formula & space group & case & theory & remark & E$_{form}$ [eV] \\
\hline
Cu$_7$Ir & Fm$\bar{3}$m, No. 225 & neutral C$_\text{i}$, Cu-rich limit, 32-atom supercell & r2SCAN & - & 1.52 \\
Al$_3$Ru$_4$B$_2$ & P4/mmm, No. 123 & neutral v$_\text{Al}$ (next to 2 Al, 4 B and 8 Ru), 36-atom supercell, elemental reference states & r²SCAN+SOC & doubtful: it includes the strain energy of another functional's geometry & 2.56 \\
HgSrO$_2$ & R$\bar{3}$m, No. 166 & neutral Hg$_\text{Sr}$, 28-atom supercell, elemental reference states & r2SCAN & doubtful: it includes the strain energy of another functional's geometry & 6.33 \\
CoCsC$_4$O$_4$ & I$\bar{4}$, No. 82 & neutral v$_\text{Co}$, 40-atom supercell, elemental reference states & r2SCAN & - & 5.24 \\
ZnTiZr$_4$ & Cmmm, No. 65 & neutral Ti$_\text{Zn}$, 36-atom supercell, elemental reference states & r²SCAN+rVV10 & - & 0.62 \\
NiCrSrP$_2$ & I$\bar{4}$m2, No. 119 & neutral v$_\text{Cr}$, 25-atom supercell, elemental reference states & PBEsol & - & 0.64 \\
AlV$_3$Nb$_2$ & R$\bar{3}$m, No. 166 & neutral Nb$_\text{Al}$, 24-atom supercell, elemental reference states & r2SCAN & - & 1.16 \\
GeSi$_4$C & Imm2, No. 44 & neutral C$_\text{Si}$ (next to 1 C), 30-atom supercell, elemental reference states & rev-vdW-DF2 & doubtful: it includes the strain energy of another functional's geometry & 1.27 \\